## Ge₂VSbSe₅ (P3m1)
rVV10 results
enthalpy of formation: -0.31 eV per atom

## WTiO4 (Pnc2)
PBE results
remark: doubtful: it includes the strain energy of another functional's geometry
enthalpy of formation: -2.37 eV per atom